First-principles data

We ran RPBE on the (10-10) surface of V4AlC3 MAX phase and found that its O adsorption energy (RPBE) is -1.639 eV.

When the (0 0 1) surface of Fe2Al3Si in P4mm (slab: large) is calculated with RPBE, the O adsorption energy (RPBE) is -1.345 eV.

We ran RPBE on the (0001) surface of CaHg3 in P6_3/mmc (slab: large) (remark: relaxed again to a volume 11% larger than its try's) and found that its O adsorption energy (RPBE) is -0.74 eV.

We ran RPBE on the (0 0 1) surface of Gd5Ni2Bi in I4/mcm and found that its O adsorption energy (RPBE) is -2.699 eV.

We ran RPBE on the (11-20) surface of Y2Pt3Cu in P6_3/mmc (slab: large) and found that its O adsorption energy (RPBE) is -1.18 eV.

We ran RPBE on the (1 0 0) surface of Fe3Rh4Si in I4/mmm (slab: large) and found that its O adsorption energy (RPBE) is -0.038 eV.

When the (1 0 0) surface of Cu3SbS4 in Pmn2_1 (slab: large) is calculated with RPBE, the O adsorption energy (RPBE) is 1.73 eV.

When the (010) surface of K2Cu5Te5 in Cmcm (slab: large) is calculated with RPBE (remark: relaxed again to a volume 9% larger than its try's), the O adsorption energy (RPBE) is 1.317 eV.

When the (101) surface of CaTi2Ir2 in I4/mmm is calculated with RPBE, the O adsorption energy (RPBE) is -2.69 eV.

When the (001) surface of Hf4ZrN4 in I4/m is calculated with RPBE, the O adsorption energy (RPBE) is -2.316 eV.

We ran RPBE on the (1 1 0) surface of MoSi2-type Au2Al in I4/mmm and found that its O adsorption energy (RPBE) is 0.09 eV.

When the (3 1 -1) surface of Ti2Nb2C3 in C2/m is calculated with RPBE, the O adsorption energy (RPBE) is -2.12 eV.